Calculated properties

r²SCAN+D3(BJ)+SOC predicts that the (10-10) surface of Y3PtAl3Ge2 in P-62m (film thickness 18.0 Å) has a density of states within about 0.2 eV of the Fermi level of 0.325 states/eV per atom.

HSE gives a neutral Ca-on-La antisite in CaLaSe2 in P4/mmm (32-atom cell) a density of states within about 0.4 eV of the Fermi level of 0.259 states/eV per atom.

SCAN predicts that a neutral germanium-on-boron antisite (GeB) in Nb2BGe in P63/mmc (32-atom supercell, referenced to the pure elements) (remark: doubtful: it includes the strain energy of another functional's geometry) has a formation energy of 2.20 eV.

GGA-PBEsol predicts that Be2Hg8Se6Te3S in C2 has a volume of 27.5 Å³/atom.

r²SCAN predicts that the (110) surface of CaLaYAg in P4mm (film thickness 7.7 Å) has a density of states within about 0.2 eV of the Fermi level of 1.103 states/eV per atom.

HSE predicts that Mg2ZnHgSe4 in Cm has a theoretical band gap of 1.98 eV.

GGA-PBEsol gives a thin film exposing the (110) face of Mg3PdZn (thickness ≈ 9 Å, indices referred to the ordered cell, Cd substituted for the outermost Mg) a density of states within about 0.2 eV of the Fermi level of 0.443 states/eV per atom.

PET-MAD-S 1.6 (machine-learned potential) gives arsenic on the germanium site (AsGe) (next to 4 Pt) in Ti4Pt3NiGe4 in Amm2 (1/8 substitution) a substitution energy of -0.09 eV.

HSE predicts that the (010) surface of cementite-type Cr3C (film thickness 16.5 Å) has a work function of 4.31 eV.

GGA-PBEsol predicts that nickel on the iron site (NiFe) in NbFeB4 in P6/mmm (1/4 substitution) has a substitution energy of 0.53 eV.

HSEsol gives the (11-20) surface of MgCd2Se2Te in P3m1 (film thickness 4.4 Å) a theoretical band gap of 3.11 eV.

r²SCAN gives the (101) surface of Rb2TeCl6 in I4/m (film thickness 5.9 Å) a surface energy of 0.08 J/m2.

GGA-PBEsol predicts that LaPdSi in I41md has a lattice constant a of 4.231 Å and a lattice constant c of 14.53 Å.

r²SCAN gives the (100) surface of MgCo2B2 in I4/mmm (film thickness 3.4 Å) a theoretical band gap of 0.00 eV.

r²SCAN predicts that TiTaNbRu3 in P4mm has a volume of 15.4 Å³/atom.

r²SCAN+SOC predicts that a neutral In-on-Rb antisite in RbIn4 in I4/mmm (25-atom cell) has a density of states within about 0.4 eV of the Fermi level of 0.349 states/eV per atom.

GGA-PBEsol predicts that WGa2SbO8 in Cmmm (remark: doubtful: a missing or small moment may come from starting with too little spin, or none) has a theoretical band gap of 0.00 eV.

GGA-PBEsol predicts that the (100) surface of CaAg2Zn2 in I4/mmm (film thickness 4.2 Å) has a surface energy of 0.92 J/m2.

r²SCAN predicts that Ga2Al2PSbAs2 in Pm has a bulk modulus of 72 GPa.

r²SCAN predicts that TaNb4Fe in C2/m has a bulk modulus of 171 GPa.

HSE predicts that the (010) surface of MgPb2SSe2 in Imm2 (film thickness 5.9 Å) has an electron affinity of 2.98 eV.

r²SCAN+D3(BJ) predicts that CoC4N2H8O4 in C2/m has a formation energy of -0.63 eV/atom.

r²SCAN gives the (110) surface of YSc2Al in P4mm (9.4 Å film) a density of states within about 0.2 eV of the Fermi level of 1.154 states/eV per atom.

GGA-PBEsol predicts that a neutral aluminum-on-copper antisite (AlCu) (site 1 of 5) in Ca2Cu7Al3 in P2/m (simulation box of 24 atoms) has a density of states within about 0.4 eV of the Fermi level of 0.431 states/eV per atom.

GGA-PBEsol gives the (10-10) surface of Na3Sr3Sb2Bi in P-62m (film thickness 14.2 Å) a theoretical smallest direct gap of 0.422 eV.

DFT-LDA gives gallium on the zinc site (GaZn) in ZnInPS in R3m (1/7 substitution) (remark: doubtful: the moment doesn't fit the electron count, so bands are partly filled on this k-mesh) a net spin moment of the cell of 0.845 μB and a largest spin moment on one atom of 0.257 μB.

r²SCAN+SOC predicts that WAlO4 in Cmmm has a density of states within about 0.2 eV of the Fermi level of 0.168 states/eV per atom.

GGA-PBEsol predicts that a neutral selenium vacancy (VSe) (next to 6 In) in In5GaTe4Se2 in P3m1 (36-atom supercell, referenced to the pure elements) has a formation energy of 1.28 eV.

rVV10+SOC gives ThCrS3 in Pnma (remark: not the ground state) a magnetic moment of 0.41 μB/atom.

HSE12s predicts that the (100) surface of RbLiCl2 in P4/nmm (film thickness 4.7 Å) has an electron affinity of 1.38 eV.

r²SCAN predicts that TiMnFeCo in F-43m (remark: doubtful) has a formation energy of -0.19 eV/atom.

r²SCAN predicts that the (0001) surface of RhNi3 in P63/mmc (film thickness 8.2 Å) has a magnetic moment of 0.90 μB/atom.